Calculated properties

## KBiTeO6 (P312)
r²SCAN results
shortest Te–O distance: 1.95 Å
shortest Bi–O distance: 2.11 Å
shortest K–O distance: 2.77 Å

## intermetallic Fe$_3$Rh$_2$Pt (P4/mmm, #123)
r²SCAN results
shortest Fe–Rh distance: 2.57 Å
shortest Fe–Pt distance: 2.67 Å

## Ca4Pt (I41/amd)
r²SCAN results
unscreened free-carrier plasma energy ħω_p: 2.83 eV
lowest plasmon excitation energy: 9.15 eV
−ε$_1$/ε$_2$ at 633 nm: 1.7
solar energy absorption of an opaque layer: 32 %
luminous transmittance T$_{lum}$ for a 10 nm thin film: 59 %
width of the hyperbolic frequency range: 0.00 eV

## NaLiPdSe2 (Cmc21)
r²SCAN results
electron mass parallel to the a-axis: 0.30 mₑ
conduction-band effective mass along c: 2.3 mₑ
electron effective mass along b: 4.5 mₑ

## C$_{13}$H$_9$N$_3$O$_5$ (P2$_1$, #4)
r²SCAN+rVV10 results
hull distance: 422 meV per atom
cohesive energy: 5.13 eV per atom
D$_{calc}$: 1.68 g/cm3

## Sc5Hf3As8 (R-3m)
r²SCAN results
density of states at the Fermi level with spin-orbit coupling: 0.32 per eV per atom

## intermetallic CaYIrAg (P4mm, #99)
r²SCAN results
interband imaginary permittivity ε″ at 0.5 eV: 67
interband imaginary permittivity ε″ at 0.75 eV: 40
interband imaginary permittivity ε″ at 1 eV: 23
interband imaginary permittivity ε″ at 1.25 eV: 16
interband imaginary permittivity ε″ at 1.5 eV: 17
interband imaginary permittivity ε″ at 2 eV: 10

## Ba$_3$PdAs (barium palladium arsenide) (P2$_1$/c, #14)
r²SCAN+rVV10 results
net magnetization: 0.15 μB/atom

## intermetallic Mg$_5$InSn$_4$ (P4/mmm, #123)
r²SCAN results
density of electronic states at ε$_F$: 0.42 per eV per atom

## SrHf(AsO$_4$)$_2$ (C2/m, #12)
r²SCAN results
energy separation ΔE to the next valence band: 0.17 eV

## LiAc$_2$MnO$_6$ (lithium actinium manganese oxide) (Fm$\bar{3}$m, #225)
r²SCAN+U results
magnitude of m$_s$(Mn) with SOC: 2.54 μ_B
magnitude of m$_s$(O) with SOC: 0.14 μ_B
net spin magnetisation including spin-orbit coupling: 2.06 μB per formula unit

## HgHF$_3$ (P2$_1$/c, #14)
r²SCAN results
ΔE$_f$: -1.60 eV per atom